Computed values

Crystal & Space group & Theory & Remark & K0 [GPa] \\
\hline
YMnAu4 & P4/mmm, no. 123 & MACE-MPA-0 (machine-learned potential) & - & 104 \\
Zr4CoRu3Si4 & P-1, no. 2 & DFT-PBEsol & doubtful: it relaxed to a cell whose proportions differ from the given one's by over 8% & 194 \\
Fe3Al2Si & P63/mmc, no. 194 & DFT-PBEsol & - & 189 \\
Hf2Nb2CN2 & Imm2, no. 44 & DFT-PBEsol & - & 253 \\
ordered Ga2Se1.5S0.5Te & Cm, no. 8 & DFT-PBEsol & - & 25 \\
WMoSe3Te & P-3m1 & rev-vdW-DF2 & - & 48 \\
AgLiMnAsTe4 & I-4, no. 82 & PET-OMat-S (machine-learned potential) & - & 30 \\
CoNi4 & I4/m, no. 87 & EAM (force field) & - & 179 \\
AuAlClBr3 & P1, no. 1 & rVV10 & - & 12 \\
ordered Nb3Te0.5S0.5 & Pm-3, no. 200 & PET-OMAD-S (machine-learned potential) & - & 167 \\
PtAu2Zn & P4mm, no. 99 & PET-OMAD-S (machine-learned potential) & - & 169 \\
ScZr2Co & Pnma, no. 62 & DFT-PBEsol & - & 98 \\
Mg2AlNb6C3 & Cm, no. 8 & DFT-r2SCAN & - & 149 \\
La2WMoC3 & Cm, no. 8 & PET-OMAD-S (machine-learned potential) & - & 127 \\
ordered LiAl0.5Ga0.5Te2 & I-4, no. 82 & PET-MAD-S 1.6 (machine-learned potential) & - & 28 \\
Sr6HfO8 & Fm-3m, no. 225 & DFT-PBEsol & - & 94 \\
Ag2TlAlS4 & I-4 & MACE-MPA-0+D3(BJ) (machine-learned potential) & - & 57 \\
InGa3Sb4 & Pm-3m & SevenNet-0 (machine-learned potential) & - & 47 \\
ordered Al0.6In0.4P0.6Sb0.4 & Imm2, no. 44 & PET-OMat-S (machine-learned potential) & - & 58 \\
CaY2Te3 & P-3m1, no. 164 & SevenNet-0 (machine-learned potential) & - & 41 \\
Hf2Zr2C2SO & P2/m, no. 10 & SevenNet-l3i5 (machine-learned potential) & - & 193 \\
SrCuP & P-6m2, no. 187 & DFT-PBEsol & - & 75 \\
Hf3Co2Cu2Au & Ama2 & PET-OMat-S (machine-learned potential) & - & 143 \\
Ti3Co2Al & P4/mmm, no. 123 & MACE-MPA-0 (machine-learned potential) & - & 155 \\
ordered Hf0.25Zr0.25Ti0.5N & P4mm, no. 99 & PET-MAD-S 1.6 (machine-learned potential) & - & 226 \\
CoCuO3 & R-3 & DFT-r2SCAN & - & 229 \\
Ta2VMo3 & R-3m, no. 166 & PET-OMAD-S (machine-learned potential) & - & 220 \\
In2Ga3Al2P7 & R3m, no. 160 & PET-OMat-S (machine-learned potential) & - & 72 \\
MgSc6Ir5 & Immm, no. 71 & SevenNet-0 (machine-learned potential) & - & 138 \\
PbSbO2I & Cmcm, no. 63 & MACE-MPA-0 (machine-learned potential) & - & 40 \\
Ti2Ta2Co4Al5Ni3 & Cm, no. 8 & MACE-MPA-0 (machine-learned potential) & - & 148 \\
B5N2P2As & I-4m2, no. 119 & PET-OMAD-S (machine-learned potential) & - & 199 \\